sodium manganese arsenide NaMn2As2 in I4/mmm | PBE with spin-orbit coupling in second variation | orbital moment of the most magnetic atom in PBE 0.023 μB
cesium iron gold fluoride Cs2FeAuF6 in Fm-3m | PBE with spin-orbit coupling in second variation | orbital moment of the most magnetic atom in PBE -0.002 μB
tetrataenite (NiFe) | PBE with spin-orbit coupling in second variation | orbital moment of the most magnetic atom in PBE 0.054 μB
Ta3MnFe2 intermetallic in P4/mmm | PBE with spin-orbit coupling in second variation | orbital moment of the most magnetic atom in PBE 0.044 μB